First-principles data

Calculations on a chlorine-on-carbon substitution paired with a vanadium-on-silicon substitution in 4H-SiC (lowest-energy configuration for each charge state) with HSE06 (remark: not checked against measurements) yield a ΔE^f (q = +3, E_F = E_v, hydrostatic, ΔV/V_0 = -1.5%) of 272 meV, a ΔE^f (q = +3, E_F = E_v, hydrostatic, ΔV/V_0 = +1.5%) of -268 meV, a change in defect formation energy at -2% biaxial strain in the (001) plane for charge state +3, with the Fermi level at the VBM of 1131 meV, a change in defect formation energy at +2% biaxial strain in the (001) plane for charge state +3, with the Fermi level at the VBM of -605 meV, a change in defect formation energy at -1% strain under uniaxial stress along [100] for charge state +3, most favorable orientation, Fermi level at the VBM of 369 meV and a change in defect formation energy at +1% strain under uniaxial stress along [100] for charge state +3, most favorable orientation, Fermi level at the VBM of -74 meV.

Calculations on an yttrium-on-aluminum substitution paired with a zirconium-on-aluminum substitution in corundum (Al₂O₃) (lowest-energy configuration for each charge state) with HSE06 (remark: not checked against measurements) yield a ΔE^f (q = +1, E_F = E_v, hydrostatic, ΔV/V_0 = -1.5%) of 569 meV, a ΔE^f (q = +1, E_F = E_v, hydrostatic, ΔV/V_0 = +1.5%) of -553 meV, a change in defect formation energy at -2% biaxial strain in the (001) plane for charge state +1, with the Fermi level at the VBM of 1577 meV, a change in defect formation energy at +2% biaxial strain in the (001) plane for charge state +1, with the Fermi level at the VBM of -1259 meV, a change in defect formation energy at -1% strain under uniaxial stress along [100] for charge state +1, most favorable orientation, Fermi level at the VBM of 268 meV and a change in defect formation energy at +1% strain under uniaxial stress along [100] for charge state +1, most favorable orientation, Fermi level at the VBM of -228 meV.

With HSE06, we obtain for a tin-on-hafnium substitution paired with a tantalum-on-hafnium substitution in m-HfO₂ (lowest-energy configuration for each charge state) (remark: not checked against measurements) a ΔE^f (q = -1, E_F = E_v, hydrostatic, ΔV/V_0 = -1.5%) of 212 meV, a ΔE^f (q = -1, E_F = E_v, hydrostatic, ΔV/V_0 = +1.5%) of -200 meV, a change in defect formation energy at -2% biaxial strain in the (001) plane for charge state -1, with the Fermi level at the VBM of 122 meV, a change in defect formation energy at +2% biaxial strain in the (001) plane for charge state -1, with the Fermi level at the VBM of -307 meV, a ΔE^f (q = -1, E_F = E_v, σ ∥ [100], ε = -1%) of 83 meV and a ΔE^f (q = -1, E_F = E_v, σ ∥ [100], ε = +1%) of -88 meV.